wurtzite CdSe by LDA (VWN) (remark: doubtful: the gap is so narrow that the bands may be inverted) => hole effective mass mh* harmonically averaged over directions 0.110 mₑ; vs expt.: hole mass 0.6 m_e
ordered AlP₀.₅As₀.₅ [P-4m2] by PET-OMAD-S (machine-learned potential) (remark: without LO-TO splitting) => highest optical phonon frequency at Γ 436 cm⁻¹